[r2SCAN] YCrS3 (#62): mean Y on-site force constant = 125 N/m, mean Cr on-site force constant = 161 N/m, mean S on-site force constant = 128 N/m
[r²SCAN+U] LuCrO3 (lutetium chromite) (#62): mean Lu on-site force constant = 236 N/m, mean Cr on-site force constant = 381 N/m, mean O on-site force constant = 217 N/m